Calculated properties

Compound; Symmetry; Case; Theory; Result
SrLa2SnO6; R-3; -3% uniaxial strain along [11-20]; r²SCAN; "strain energy per atom 6.422 meV per atom; uniaxial tensile stress (negative in compression) -4.250 GPa"
4H-SnS2; -; +2.25% shear strain between [1-100] and [11-20]; r²SCAN+D3(BJ)-ATM; "strain energy per atom 1.815 meV per atom; shear component of the stress tensor 1.111 GPa"
zinc-blende BAs; -; +3% uniaxial strain along [001], other dimensions held; DFT-LDA; "strain energy per atom 10.29 meV per atom; uniaxial tensile stress (negative in compression) 8.404 GPa"
2H-ZnS; -; +6.75% shear strain between [1-100] and [0001]; DFT-LDA; "strain energy per atom 7.995 meV per atom; shear component of the stress tensor 2.019 GPa"
ordered Ge0.125Si0.875; P3m1; -1% biaxial strain in the (10-10) plane; PET-OMAD-S (machine-learned potential); "strain energy per atom 2.212 meV per atom; average in-plane stress (tensile positive) -1.773 GPa"
B4P3Sb; Amm2; +0.75% uniaxial strain along [100]; GFN1-xTB (tight binding); "strain energy per atom 0.654 meV per atom; uniaxial tensile stress (negative in compression) 2.124 GPa"
Pb2Cd2S3Te; Pm; +3% uniaxial strain along [010]; GGA-PBEsol; "strain energy per atom 2.747 meV per atom; uniaxial tensile stress (negative in compression) 0.993 GPa"
Ti6SeO5; P-62m; -1% biaxial strain in the (10-10) plane; GGA-PBEsol; "strain energy per atom 2.934 meV per atom; average in-plane stress (tensile positive) -4.590 GPa"
MgInBr2Cl; P4/mmm; +3% uniaxial strain along [110], other dimensions held; GGA-PBEsol; "strain energy per atom 3.448 meV per atom; uniaxial tensile stress (negative in compression) 1.400 GPa"
MgCd2S3; P-3m1; -0.5% biaxial strain in the (0001) plane; DFT-LDA; "strain energy per atom 0.453 meV per atom; average in-plane stress (tensile positive) -0.774 GPa"
ordered Sn0.75Ge0.25S0.5Se1.5; P3m1; +2.4% uniaxial strain along [1-100]; optB88-vdW; "strain energy per atom 3.652 meV per atom; uniaxial tensile stress (negative in compression) 1.847 GPa"
KNa2PO3S; Cm; -1% biaxial strain in the (001) plane; r²SCAN; "strain energy per atom 0.568 meV per atom; average in-plane stress (tensile positive) -0.568 GPa"